First-principles data

DFT-LDA predicts that monoclinic Y2In2Se5S (Cm, No. 8) (remark: doubtful: it includes the strain energy of another functional's geometry) has an energy of mixing from YInSe3 and YInS3 in the P3m1 structure of 24.89 meV/atom.